Computed values

According to ωB97X-D3(BJ), the TS of the protolysis Ga(C2H5)3(g) + CH3C(O)OH(g) → Ga(CH3C(O)O)(C2H5)2(g) + C2H6(g) (singlet path) has a distance between the Ga and C atoms of the bond being broken of 2.17 Å, a Ga–C Mayer BO (bond being broken) of 0.58, a distance between the H and O atoms of the bond being broken of 1.21 Å, a H–O Mayer BO (bond being broken) of 0.50, a Ga···O separation in the nascent bond of 2.01 Å and a Mayer bond order (MBO) of the Ga–O bond being formed of 0.52. At the ωB97M-V//r²SCAN+rVV10 level, the etch step *OH + *OH → *O + H2O(g) (H2O forming from OH and a neighbouring OH; once the site has reacted with 2 HF) on bare m-ZrO2(-111) surface (1.33 nm² cell) (remark: not checked against measurements; a better way to the gas may need less; the initial surface may have a lower form) shows an effective barrier including desorption, defined as the largest rise from any state to a later state of 2.95 eV.